First-principles data

formula, system, theory, remark, Bader charge of the reacting W atom at the transition state [e], Bader charge of the reacting C atom at the transition state [e], Bader charge of the reacting H atom at the transition state [e]
bare W(110), "reaction Hf(NMe2)4 → C8H23HfN4* + H* (by C-H scission; Hf(NMe2)4 = tetrakis(dimethylamido)hafnium) at a full inhibitor layer of ethanol (bound by EtOH → C2H5O* + ½ H2; 6.7 per nm²), less one molecule per cell,, 1.48 nm² cell", r2SCAN+rVV10, the reference layer relaxed to a lower form, 0.17, 0.48, -0.35